At the rVV10 level, ordered TaSnS3.5Se0.5 [P3m1] shows a volume per atom of 22 Å^3/atom.
At the r²SCAN level, ordered Ga0.5Al0.5BN2 [Amm2] (+0.8% biaxial strain in the (001) plane) (remark: without LO-TO splitting) shows an ω_max(Γ) of 942 1/cm.
At the r²SCAN level, ordered Cs0.5Li2.5Bi [P3m1] shows a formation energy of -0.6 eV atom⁻¹.
At the GFN1-xTB (tight binding) level, BAl3P3As [Pmm2] shows a lowest zone-centre optic mode frequency (negative when imaginary) of 53.19 1/cm.
At the GGA-PBEsol level, CaYPt4Zn2 [P-6m2] shows an elastic constant C33 of 127.6 GPa, an elastic constant C44 of 42.24 GPa, an isotropic Poisson ratio (VRH) of 0.321, a longitudinal acoustic velocity (polycrystalline average) of 3.680 km s⁻¹, an isotropic aggregate V_S of 1.889 km s⁻¹ and a θ_D^el of 239.0 K.
At the PBEsol+SOC level, LuPd2Ge2 [I4/mmm] (remark: doubtful: it includes the strain energy of another functional's geometry) shows a formation energy of -0.7 eV atom⁻¹.
At the PET-OMat-S+D3(BJ) (machine-learned potential) level, NaAlSe2 [C2/c] (-0.8% biaxial strain in the (001) plane) (remark: doubtful: it relaxed to a cell whose proportions differ from the given one's by over 8%; without LO-TO splitting) shows an ω_max(Γ) of 409 1/cm.
According to HSE06, ordered Ga0.25Al0.75P0.5As0.5 [Amm2] (at 2 GPa) has a calculated minimum direct energy gap of 2.128 eV.
According to rVV10, alpha-stannous oxide [P4/nmm] (-1% uniaxial strain along [110]) has a lowest zone-centre optic mode frequency (negative when imaginary) of 107.7 1/cm.
According to r²SCAN, Rh2PtCuAl4 [C222] has a mass density of 8.705 g/cm3, an average distance from each atom to its closest neighbor of 2.563 Å, a unit-cell parameter a of 5.158 Å, a lattice constant b of 8.163 Å, a unit-cell edge length c of 5.186 Å and a mean distance d_avg of the 14 nearest atoms from the Rh site of 2.782 Å.
At the r²SCAN level, PdAuZn [I4mm] shows a D(E) averaged from about 0.2 eV below to about 0.2 eV above E_F of 0.289 states/eV per atom, a Fermi velocity averaged over the Fermi surface of 9.127 10⁵ m/s, an intraband plasma frequency ω_p (isotropic average) of 7.072 eV, an in-plane Drude plasma frequency of 6.769 eV, a Drude plasma energy ħω_p along the c axis of 7.643 eV and a mean ρ_0 × λ over crystal directions of 10.63 10⁻¹⁶ Ω m².
According to PET-OMAD-S (machine-learned potential), Ag3Al5 [Fmm2] has a lowest zone-centre optic mode frequency (negative when imaginary) of 70.37 1/cm.
At the HSE06 level, YAg2Ga2 [I4/mmm] shows an elastic constant C33 of 114.7 GPa, an elastic constant C44 of 35.40 GPa, an isotropic Poisson ratio (VRH) of 0.353, a longitudinal acoustic velocity (polycrystalline average) of 4.043 km s⁻¹, an isotropic aggregate V_S of 1.925 km s⁻¹ and a θ_D^el of 238.2 K.
According to GGA-PBEsol, In7PAs6 [R3m] (+1% uniaxial strain along [11-20]) has a lowest zone-centre optic mode frequency (negative when imaginary) of 24.53 1/cm.
At the r²SCAN level, chalcopyrite CuBSe2 [I-42d] (+1.5% biaxial strain in the (001) plane) shows a lowest zone-centre optic mode frequency (negative when imaginary) of 74.76 1/cm, a mean electronic dielectric constant ε_∞ of 8.791 and a long-wavelength index of refraction (isotropic average) of 2.965.
At the r2SCAN+rVV10 level, ZrNiCuSi2 [I-4m2] (-2.4% uniaxial strain along [100]) shows a D(E) averaged from about 0.2 eV below to about 0.2 eV above E_F of 0.267 states/eV per atom.